DFT results

Within B3LYP-D4/C-PCM, the first transition state in the aqueous cleavage of the B-N bond of B(NH2)2-NHB(NH2)2 (a cluster model of boron nitride) by HF (3 further explicit waters, etchant at 1 mol/L, associative path; at this point: B-F forms) is found to have a B–N(leaving group) distance of 1.440 Å, a magnitude of the unstable-mode frequency of 218 cm⁻¹, an incipient B–F bond length of 2.030 Å and an angle between the forming bond and the leaving-group bond of 102 degrees.